DFT results

AgBiOSe (P4/nmm)
functional: SevenNet-l3i5+D3(BJ) (machine-learned potential)
compression modulus: 82 GPa

ZnHg3S4 (R3m)
functional: Stillinger-Weber (force field)
compression modulus: 79 GPa

CsNaCdS2 (P3m1)
functional: DFT (PBEsol)
compression modulus: 31 GPa

zinc-blende BeO
functional: AFQMC
compression modulus: 229 GPa
measured: BeO (wurtzite, P63mc): bulk modulus = 220.1 GPa

CaCl2 (Fm-3m)
functional: DFT (PBEsol)
compression modulus: 44 GPa

Ca3SeO6 (R-3)
functional: DFT (PBEsol)
compression modulus: 120 GPa

Ag3Te2 (P-3m1)
functional: DFT (PBEsol)
compression modulus: 68 GPa

Si4GeSn3 (P-43m)
functional: HSE06 hybrid DFT
compression modulus: 69 GPa

ZnCd3SeTe3 (Pmm2)
functional: DFT-LDA
compression modulus: 50 GPa

Au2LiZn4 (R-3m)
functional: PET-MAD-S 1.6 (machine-learned potential)
compression modulus: 64 GPa

ScPd2Ga (P4/mmm)
functional: HSE06 hybrid DFT
compression modulus: 132 GPa

CdAl2Te2Se2 (C2)
functional: DFT (PBEsol)
compression modulus: 34 GPa